Q: What does transition-state theory on optB88-vdW//r2SCAN+rVV10 give for the reaction HfCp(NMe2)3 → Hf(C5H5)(NMe2)2* + NMe2* (HfCp(NMe2)3 = (cyclopentadienyl)tris(dimethylamido)hafnium) on bare amorphous HfO2 (1.19 nm² cell, gas at 10 Pa) (remark: r2SCAN+rVV10 missed its lab check on sticking probabilities; one patch of a glass that a learned potential made)?
A: The log10 of the backward rate constant (s⁻¹) at 250 °C is 0.0 and the log10 of the reactive uptake coefficient at 250 °C is 0.0.

Q: What does transition-state theory on r2SCAN+rVV10 give for the reaction C2H6ClSi* → CH3* + CH3ClSi* at a full inhibitor layer of dichlorodimethylsilane (bound by SiMe2Cl2 → SiC2H6Cl* + Cl*; 1.7 per nm²) on bare TiN(100) (1.78 nm² cell) (remark: this method missed its lab check on layers' densities and losses; the products may lie far above their lowest places; with estimated vibrations)?
A: The log10 of the backward rate constant (s⁻¹) at 250 °C is 8.9.

Q: What does transition-state theory on r2SCAN+rVV10 give for the reaction [C3H5O]* + MoCl5 → Cl* + [C3H5O]MoCl4 at a full inhibitor layer of acetone (bound by acetone → C3H5O* + ½ H2; 4.7 per nm²) on bare W(110) (1.48 nm² cell, gas at 10 Pa) (remark: not checked against measurements; each molecule is taken to wait as the bound ion; from a constrained structure, not a true saddle; the top may be a constrained point on the way into the layer; with estimated vibrations)?
A: The log10 of the backward rate constant (s⁻¹) at 400 °C is 3.7 and the log10 of the reactive uptake coefficient at 400 °C is -0.6.

Task: estimate the transition-state theory on r2SCAN+rVV10 result for the reaction C3H7O* + H2 → iPrOH + H* at a full inhibitor layer of isopropanol (bound by iPrOH → C3H7O* + ½ H2; 3.8 per nm²) on bare Ru(0001) (1.57 nm² cell, gas at 10 Pa) (remark: this method missed its lab check on layers' densities and losses; a lower path may exist).
Answer: log10 of the backward rate constant (s⁻¹) at 250 °C 8.0 and log10 of the reactive uptake coefficient at 250 °C -4.6

Q: What does transition-state theory on r2SCAN+rVV10 give for the reaction AlCl3 → AlCl2* + Cl* at a full inhibitor layer of (dimethylamino)trimethylsilane (bound by SiMe3(NMe2) → SiC5H14N* + ½ H2; 2.0 per nm²) on clean Mo(110) (1.54 nm² cell, gas at 10 Pa) (remark: not checked against measurements; a higher saddle may lie on the way; other bonds change too; the inhibitors move aside, over an unknown barrier; with estimated vibrations)?
A: The log10 of the backward rate constant (s⁻¹) at 250 °C is 5.7.

Q: What does transition-state theory on optB88-vdW//r2SCAN+rVV10 give for the reaction Ru(chd)(CO)3 → Ru(CO)3* + chd* (Ru(chd)(CO)3 = tricarbonyl(1,3-cyclohexadiene)ruthenium) on clean Cu(111) (0.88 nm² cell, gas at 10 Pa) (remark: r2SCAN+rVV10 missed its lab check on sticking probabilities; a lower path may exist; a lower, reacted state exists; crowded by its periodic images)?
A: The log10 of the backward rate constant (s⁻¹) at 250 °C is 6.5 and the log10 of the forward turnover frequency in s⁻¹ at 250 °C, neglecting the reverse reaction is 4.1.

Q: What does transition-state theory on optB88-vdW//r2SCAN+rVV10 give for the reaction O-H* + Ru(tmm)(CO)3 → O-Ru(CO)3(tmm·H)* (Ru(tmm)(CO)3 = tricarbonyl(trimethylenemethane)ruthenium) at a full inhibitor layer of aniline (bound by aniline + OH* → C6H6N* + H2O; 4.3 per nm²), less one molecule per cell, on amorphous InGaZnO4 with 6.9 OH per nm² (1.16 nm² cell, gas at 10 Pa) (remark: not checked against measurements; one patch of a glass that a learned potential made; other bonds change too; the slab has a lower form; with estimated vibrations)?
A: The log10 of the backward rate constant (s⁻¹) at 250 °C is 3.8.

Q: What does transition-state theory on r2SCAN+rVV10 give for the reaction NH2* + ethanedithiol → C2H5S2* + NH3 (ethanedithiol = 1,2-ethanedithiol) on amorphous Si$_{3}$N$_{4}$ with surface densities of 4.3 NH$_{2}$ and 4.3 NH per nm² (1.16 nm² cell, gas at 10 Pa) (remark: this method missed its lab check on sticking probabilities; its edge-sharing tetrahedra may be unusually reactive; one patch of a glass that a learned potential made; the saddle covers only part of the step; the slab has a lower form)?
A: The log10 of the backward rate constant (s⁻¹) at 250 °C is 2.5.

Task: estimate the transition-state theory on ωB97M-V//r2SCAN+rVV10 result for the reaction O-H* + Ru(acac)2(CO)2 → O-Ru(acac)(CO)2* + Hacac (Ru(acac)2(CO)2 = bis(acetylacetonato)dicarbonylruthenium) at a full inhibitor layer of (dimethylamino)trimethylsilane (bound by SiMe3(NMe2) + H* → SiC3H9* + C2H7N; 2.8 per nm²), less one molecule per cell, on amorphous SiO2 with 4.1 OH per nm² (1.45 nm² cell, gas at 10 Pa) (remark: not checked against measurements; from a constrained structure, not a true saddle; one patch of a glass that a learned potential made; the slab has a lower form; the top may be a constrained point on the way into the layer; with estimated vibrations).
Answer: log10 of the backward rate constant (s⁻¹) at 250 °C 10.9 and log10 of the reactive uptake coefficient at 250 °C -9.3

Q: What does transition-state theory on optB88-vdW//r2SCAN+rVV10 give for the reaction RuCp2 → Ru(C5H5)* + C5H5* (RuCp2 = bis(cyclopentadienyl)ruthenium) on Al$_{2}$O$_{3}$ (amorphous, bare surface) (1.11 nm² cell, gas at 10 Pa) (remark: r2SCAN+rVV10 missed its lab check on sticking probabilities; a lower path may exist; one patch of a glass that a learned potential made)?
A: The log10 of the backward rate constant (s⁻¹) at 250 °C is 4.8.